DFT results

iron disilicide [P4/mmm, tetragonal], (110) surface by r2SCAN => surface energy 1.77 J/m2
Nb3Ni [Pm-3n], (221) surface, no spin by r2SCAN => surface energy 2.54 J/m2
lithium tetraiodoindate [P2₁/c, monoclinic], (012) surface by r2SCAN+rVV10 => surface energy 0.14 J/m2
YFeC₂ [Amm2, orthorhombic], (111) surface by r2SCAN => surface energy 1.60 J/m2
La₂NiSi [Amm2, orthorhombic], (001) surface, no spin by r2SCAN => surface energy 0.73 J/m2
Ca₃TbAlTi₃O₁₂ [Pc, monoclinic], (111) surface by r2SCAN => surface energy 1.44 J/m2
cesium strontium iodide [Pnma, orthorhombic], (001) surface by r2SCAN => surface energy 0.13 J/m2
SrCd₂Sb₂ [P3̄m1, trigonal], (0001) surface by r2SCAN+rVV10 => surface energy 0.52 J/m2